Computed values

formula & symmetry & theory & result \\
\hline
ZrTaSi & Pnma & r2SCAN meta-GGA & unscreened Drude plasma frequency ħω_p 3.23 eV; minimum unscreened ħω_p over polarizations 2.60 eV; first (lowest) plasmon energy 18.94 eV; solar energy absorption of an opaque layer 46 %; light transmittance τv of a 10 nm layer 24 %; hyperbolic spectral bandwidth Δ(ħω) 0.00 eV \\
WPd12 & Im-3 & r2SCAN meta-GGA & unscreened Drude plasma frequency ħω_p 2.33 eV; first (lowest) plasmon energy 9.47 eV; −ε′/ε″ (633 nm) 0.07; solar energy absorption of an opaque layer 37 %; light transmittance τv of a 10 nm layer 17 %; mean imaginary part of the interband dielectric function from 800 to 2500 nm 51 \\
BaPtCuGa & R3m & r2SCAN meta-GGA & unscreened Drude plasma frequency ħω_p 5.00 eV; minimum unscreened ħω_p over polarizations 2.42 eV; first (lowest) plasmon energy 9.97 eV; −ε′/ε″ (633 nm) 0.66; solar energy absorption of an opaque layer 41 %; light transmittance τv of a 10 nm layer 47 % \\
SrMg4Au & Pmma & r2SCAN meta-GGA & unscreened Drude plasma frequency ħω_p 4.40 eV; minimum unscreened ħω_p over polarizations 3.15 eV; first (lowest) plasmon energy 9.54 eV; −ε′/ε″ (633 nm) 0.96; solar energy absorption of an opaque layer 27 %; light transmittance τv of a 10 nm layer 27 % \\
Zr5Ga2Sn2 & Cmce & r2SCAN meta-GGA & unscreened Drude plasma frequency ħω_p 2.35 eV; minimum unscreened ħω_p over polarizations 1.50 eV; first (lowest) plasmon energy 15.92 eV; solar energy absorption of an opaque layer 49 %; light transmittance τv of a 10 nm layer 30 %; hyperbolic spectral bandwidth Δ(ħω) 0.00 eV \\
ordered RhGa0.2Al0.8 & P4/mmm & r2SCAN meta-GGA & unscreened Drude plasma frequency ħω_p 4.84 eV; minimum unscreened ħω_p over polarizations 4.62 eV; first (lowest) plasmon energy 19.74 eV; solar energy absorption of an opaque layer 48 %; light transmittance τv of a 10 nm layer 33 %; hyperbolic spectral bandwidth Δ(ħω) 0.00 eV \\
Rh3PdB2 & C2/m & r2SCAN meta-GGA & unscreened Drude plasma frequency ħω_p 3.88 eV; minimum unscreened ħω_p over polarizations 3.54 eV; first (lowest) plasmon energy 19.81 eV; −ε′/ε″ (633 nm) 0.39; solar energy absorption of an opaque layer 37 %; light transmittance τv of a 10 nm layer 27 % \\
LaPd2Al2 & I4/mmm & r2SCAN meta-GGA & unscreened Drude plasma frequency ħω_p 5.66 eV; minimum unscreened ħω_p over polarizations 3.57 eV; first (lowest) plasmon energy 12.81 eV; −ε′/ε″ (633 nm) 1.0; solar energy absorption of an opaque layer 32 %; light transmittance τv of a 10 nm layer 40 % \\
Cu2Au6Al & C2/m & r2SCAN meta-GGA & unscreened Drude plasma frequency ħω_p 7.08 eV; minimum unscreened ħω_p over polarizations 6.03 eV; −ε′/ε″ (633 nm) 1.8; solar energy absorption of an opaque layer 23 %; light transmittance τv of a 10 nm layer 41 %; hyperbolic spectral bandwidth Δ(ħω) 0.00 eV \\
LuRhGe & Pnma & r2SCAN meta-GGA & unscreened Drude plasma frequency ħω_p 3.01 eV; minimum unscreened ħω_p over polarizations 2.46 eV; first (lowest) plasmon energy 16.57 eV; solar energy absorption of an opaque layer 50 %; light transmittance τv of a 10 nm layer 29 %; hyperbolic spectral bandwidth Δ(ħω) 0.00 eV \\
MgGaAl & Pnma & r2SCAN meta-GGA & unscreened Drude plasma frequency ħω_p 5.18 eV; minimum unscreened ħω_p over polarizations 4.14 eV; first (lowest) plasmon energy 14.11 eV; solar energy absorption of an opaque layer 31 %; light transmittance τv of a 10 nm layer 7 %; hyperbolic spectral bandwidth Δ(ħω) 0.00 eV \\
In5Ga5Sn & P-6m2 & r2SCAN meta-GGA & unscreened Drude plasma frequency ħω_p 6.83 eV; minimum unscreened ħω_p over polarizations 6.61 eV; first (lowest) plasmon energy 12.21 eV; −ε′/ε″ (633 nm) 1.8; solar energy absorption of an opaque layer 12 %; light transmittance τv of a 10 nm layer 11 % \\
Sc3Sn2 & P4/mbm & r2SCAN meta-GGA & unscreened Drude plasma frequency ħω_p 2.84 eV; minimum unscreened ħω_p over polarizations 1.88 eV; first (lowest) plasmon energy 14.20 eV; solar energy absorption of an opaque layer 51 %; light transmittance τv of a 10 nm layer 32 %; hyperbolic spectral bandwidth Δ(ħω) 0.00 eV \\
Ca2ZnGe2 & C2/m & r2SCAN meta-GGA & unscreened Drude plasma frequency ħω_p 1.51 eV; minimum unscreened ħω_p over polarizations 1.12 eV; first (lowest) plasmon energy 13.90 eV; solar energy absorption of an opaque layer 52 %; light transmittance τv of a 10 nm layer 20 %; hyperbolic spectral bandwidth Δ(ħω) 0.00 eV \\
Y2ScRu & Pnma & r2SCAN meta-GGA & unscreened Drude plasma frequency ħω_p 1.76 eV; first (lowest) plasmon energy 12.18 eV; solar energy absorption of an opaque layer 44 %; light transmittance τv of a 10 nm layer 23 %; hyperbolic spectral bandwidth Δ(ħω) 0.00 eV; mean imaginary part of the interband dielectric function from 800 to 2500 nm 39 \\
Ba7Al13 & P-3m1 & r2SCAN meta-GGA & unscreened Drude plasma frequency ħω_p 2.99 eV; minimum unscreened ħω_p over polarizations 1.44 eV; first (lowest) plasmon energy 10.82 eV; solar energy absorption of an opaque layer 41 %; light transmittance τv of a 10 nm layer 21 %; hyperbolic spectral bandwidth Δ(ħω) 0.00 eV \\
BaSr2Ag2 & P2_1/m & r2SCAN meta-GGA & unscreened Drude plasma frequency ħω_p 2.65 eV; minimum unscreened ħω_p over polarizations 2.32 eV; first (lowest) plasmon energy 8.05 eV; −ε′/ε″ (633 nm) 0.83; solar energy absorption of an opaque layer 38 %; light transmittance τv of a 10 nm layer 49 % \\
CaNi3AlB & P6/mmm & r2SCAN meta-GGA & unscreened Drude plasma frequency ħω_p 3.33 eV; minimum unscreened ħω_p over polarizations 2.84 eV; first (lowest) plasmon energy 4.39 eV; width of the transparent region above the plasmon frequency 0.00 eV; −ε′/ε″ (633 nm) 0.35; solar energy absorption of an opaque layer 43 % \\
LaPtSb & P6_3/mmc & r2SCAN+rVV10 & unscreened Drude plasma frequency ħω_p 1.82 eV; minimum unscreened ħω_p over polarizations 1.54 eV; first (lowest) plasmon energy 12.76 eV; solar energy absorption of an opaque layer 53 %; light transmittance τv of a 10 nm layer 31 %; hyperbolic spectral bandwidth Δ(ħω) 0.00 eV \\
La3Au2In & P4/mmm & r2SCAN meta-GGA & unscreened Drude plasma frequency ħω_p 4.06 eV; minimum unscreened ħω_p over polarizations 4.00 eV; first (lowest) plasmon energy 11.57 eV; −ε′/ε″ (633 nm) 0.33; solar energy absorption of an opaque layer 38 %; light transmittance τv of a 10 nm layer 28 % \\
Ca2Ir3GaGe4 & P-4m2 & r2SCAN meta-GGA & unscreened Drude plasma frequency ħω_p 4.52 eV; minimum unscreened ħω_p over polarizations 2.83 eV; first (lowest) plasmon energy 17.13 eV; −ε′/ε″ (633 nm) 0.61; solar energy absorption of an opaque layer 38 %; light transmittance τv of a 10 nm layer 35 % \\
MgRhPtAl & F-43m & r2SCAN meta-GGA & unscreened Drude plasma frequency ħω_p 5.52 eV; first (lowest) plasmon energy 18.58 eV; −ε′/ε″ (633 nm) 0.23; solar energy absorption of an opaque layer 41 %; light transmittance τv of a 10 nm layer 33 %; mean imaginary part of the interband dielectric function from 800 to 2500 nm 24 \\
Ni5Pt2GaSi2 & P4/mbm & r2SCAN meta-GGA & unscreened Drude plasma frequency ħω_p 2.28 eV; minimum unscreened ħω_p over polarizations 1.93 eV; first (lowest) plasmon energy 19.76 eV; −ε′/ε″ (633 nm) 0.19; solar energy absorption of an opaque layer 39 %; light transmittance τv of a 10 nm layer 22 % \\
Ag5Zn6 & Immm & r2SCAN meta-GGA & unscreened Drude plasma frequency ħω_p 7.19 eV; minimum unscreened ħω_p over polarizations 6.45 eV; first (lowest) plasmon energy 8.44 eV; −ε′/ε″ (633 nm) 1.5; solar energy absorption of an opaque layer 20 %; light transmittance τv of a 10 nm layer 28 % \\
Fe2Co5Ir & I4/mmm & r2SCAN meta-GGA & unscreened Drude plasma frequency ħω_p 5.18 eV; minimum unscreened ħω_p over polarizations 4.94 eV; first (lowest) plasmon energy 15.62 eV; −ε′/ε″ (633 nm) 0.18; solar energy absorption of an opaque layer 35 %; light transmittance τv of a 10 nm layer 21 % \\
LaYCuZn & F-43m & r2SCAN meta-GGA & unscreened Drude plasma frequency ħω_p 4.08 eV; first (lowest) plasmon energy 11.92 eV; −ε′/ε″ (633 nm) 0.26; solar energy absorption of an opaque layer 42 %; light transmittance τv of a 10 nm layer 36 %; mean imaginary part of the interband dielectric function from 800 to 2500 nm 34 \\
Ca2PdGa6 & P-3m1 & r2SCAN meta-GGA & unscreened Drude plasma frequency ħω_p 5.25 eV; minimum unscreened ħω_p over polarizations 5.09 eV; first (lowest) plasmon energy 13.74 eV; −ε′/ε″ (633 nm) 0.74; solar energy absorption of an opaque layer 30 %; light transmittance τv of a 10 nm layer 25 % \\
Ba2Au4GeSi3 & P-4m2 & r2SCAN meta-GGA & unscreened Drude plasma frequency ħω_p 4.86 eV; minimum unscreened ħω_p over polarizations 3.40 eV; first (lowest) plasmon energy 12.16 eV; −ε′/ε″ (633 nm) 0.34; solar energy absorption of an opaque layer 39 %; light transmittance τv of a 10 nm layer 34 % \\
PtGe & P6_3/mmc & r2SCAN meta-GGA & unscreened Drude plasma frequency ħω_p 7.52 eV; minimum unscreened ħω_p over polarizations 6.56 eV; first (lowest) plasmon energy 17.76 eV; −ε′/ε″ (633 nm) 0.60; solar energy absorption of an opaque layer 33 %; light transmittance τv of a 10 nm layer 28 % \\
Sr4Au9Al13 & P-6m2 & r2SCAN meta-GGA & unscreened Drude plasma frequency ħω_p 3.87 eV; minimum unscreened ħω_p over polarizations 2.72 eV; first (lowest) plasmon energy 13.48 eV; −ε′/ε″ (633 nm) 0.77; solar energy absorption of an opaque layer 32 %; light transmittance τv of a 10 nm layer 35 % \\
CaRhIr & Imma & r2SCAN meta-GGA & unscreened Drude plasma frequency ħω_p 4.24 eV; minimum unscreened ħω_p over polarizations 3.92 eV; first (lowest) plasmon energy 9.84 eV; −ε′/ε″ (633 nm) 0.64; solar energy absorption of an opaque layer 31 %; light transmittance τv of a 10 nm layer 17 % \\
CsTa4S8 & R-3m & r2SCAN+rVV10 & unscreened Drude plasma frequency ħω_p 3.74 eV; minimum unscreened ħω_p over polarizations 0.40 eV; first (lowest) plasmon energy 2.53 eV; width of the transparent region above the plasmon frequency 0.00 eV; −ε′/ε″ (633 nm) 0.29; solar energy absorption of an opaque layer 58 % \\